## 4H-CSi, migration of the sulfur interstitial, path: the lowest for long-range travel within one plane, charge 0
r2SCAN meta-GGA results
remark: a rival form or path lies close; not checked against measurements
ΔP_min, lowest principal value of the transition-state elastic dipole tensor less the orientational average of the ground-state one (P > 0 for expansion): -1.7 eV
intermediate principal value of the saddle-point elastic dipole tensor relative to the orientation-averaged ground state (positive = expansive): 0.2 eV
largest principal value of the saddle-point elastic dipole tensor relative to the orientationally averaged ground-state dipole tensor (positive for lattice expansion): 4.8 eV